Computed values

According to DFT-r2SCAN, Sc2B3C in Pmm2 has a resistivity × MFP, worst axis of 14.3 ×10⁻¹⁶ Ω m².
At the DFT-r2SCAN level, Pt4Cu15Au in #123 shows a resistivity × MFP, worst axis of 11.6 ×10⁻¹⁶ Ω m².
At the DFT-r2SCAN level, Pd8Ge2As in Immm shows a resistivity × MFP, worst axis of 24.5 ×10⁻¹⁶ Ω m².
At the DFT-r2SCAN level, SrYAuSi3 in #69 shows a resistivity × MFP, worst axis of 31.1 ×10⁻¹⁶ Ω m².
At the DFT-r2SCAN level, HfZr5C5 in #12 shows a resistivity × MFP, worst axis of 28.8 ×10⁻¹⁶ Ω m².
According to DFT-r2SCAN, Rh2ZrGe in #63 has a resistivity × MFP, worst axis of 21.5 ×10⁻¹⁶ Ω m².
According to DFT-r2SCAN, AuGa in I4/mcm has a resistivity × MFP, worst axis of 43.0 ×10⁻¹⁶ Ω m².
At the DFT-r2SCAN level, NiIrGa in #12 shows a resistivity × MFP, worst axis of 17.3 ×10⁻¹⁶ Ω m² and a degree of transport spin polarisation of 57 %.
At the DFT-r2SCAN level, YSc2S2 in #166 shows a resistivity × MFP, worst axis of 25.2 ×10⁻¹⁶ Ω m² and a degree of transport spin polarisation of 20 %.
At the r2SCAN+rVV10 level, La2RhTe in #166 shows a resistivity × MFP, worst axis of 21.2 ×10⁻¹⁶ Ω m².
At the DFT-r2SCAN level, Au10Al2Bi in Fmmm shows a resistivity × MFP, worst axis of 20.2 ×10⁻¹⁶ Ω m².
At the DFT-r2SCAN level, LaPdAuSn2 in P21/m shows a resistivity × MFP, worst axis of 25.4 ×10⁻¹⁶ Ω m².
At the DFT-r2SCAN level, Pt9CuSn2 in #123 shows a resistivity × MFP, worst axis of 21.3 ×10⁻¹⁶ Ω m².
At the r2SCAN+rVV10 level, InGaBi in #107 shows a resistivity × MFP, worst axis of 10.4 ×10⁻¹⁶ Ω m².
At the DFT-r2SCAN level, HfTaC in #62 shows a resistivity × MFP, worst axis of 25.9 ×10⁻¹⁶ Ω m².
At the DFT-r2SCAN level, Ni5Ge3 in #65 shows a resistivity × MFP, worst axis of 15.1 ×10⁻¹⁶ Ω m².
At the DFT-r2SCAN level, Ni3RhAl4 in #123 shows a resistivity × MFP, worst axis of 15.1 ×10⁻¹⁶ Ω m².
At the DFT-r2SCAN level, YPd4CuAl2 in #166 shows a resistivity × MFP, worst axis of 14.2 ×10⁻¹⁶ Ω m².
At the DFT-r2SCAN level, MgPd2In6 in #12 shows a resistivity × MFP, worst axis of 18.5 ×10⁻¹⁶ Ω m².
At the DFT-r2SCAN level, Ni5PdSbTe2 in #107 shows a resistivity × MFP, worst axis of 91.1 ×10⁻¹⁶ Ω m².
At the DFT-r2SCAN level, PdCuAg in #63 shows a resistivity × MFP, worst axis of 13.8 ×10⁻¹⁶ Ω m².
According to DFT-r2SCAN, SrRh6Sn3Sb in #187 has a resistivity × MFP, worst axis of 25.5 ×10⁻¹⁶ Ω m².
At the DFT-r2SCAN level, Sr2Cu2Ga in #15 shows a resistivity × MFP, worst axis of 36.3 ×10⁻¹⁶ Ω m².
At the DFT-r2SCAN level, Ba2Cu3Ge5 in #72 shows a resistivity × MFP, worst axis of 42.9 ×10⁻¹⁶ Ω m².
According to DFT-r2SCAN, ordered W0.2Mo0.8 in #87 has a resistivity × MFP, worst axis of 7.35 ×10⁻¹⁶ Ω m².
At the DFT-r2SCAN level, La3Ni2Sn4 in #12 shows a resistivity × MFP, worst axis of 56.1 ×10⁻¹⁶ Ω m².
At the DFT-r2SCAN level, Mg12In6Ga in #148 shows a resistivity × MFP, worst axis of 19.7 ×10⁻¹⁶ Ω m².
At the DFT-r2SCAN level, Pd2CuAl3 in #164 shows a resistivity × MFP, worst axis of 16.3 ×10⁻¹⁶ Ω m².
At the DFT-r2SCAN level, SmFe2Ge2 in I4/mmm shows a resistivity × MFP, worst axis of 20.2 ×10⁻¹⁶ Ω m² and a degree of transport spin polarisation of 63 %.
At the DFT-r2SCAN level, Sc4RhZn2In in #166 shows a resistivity × MFP, worst axis of 19.3 ×10⁻¹⁶ Ω m².
According to DFT-r2SCAN, Y12Ni5Sn in #71 has a resistivity × MFP, worst axis of 35.2 ×10⁻¹⁶ Ω m².
At the DFT-r2SCAN level, Nb6MnGa2 in P-62m shows a resistivity × MFP, worst axis of 33.2 ×10⁻¹⁶ Ω m² and a degree of transport spin polarisation of 4 %.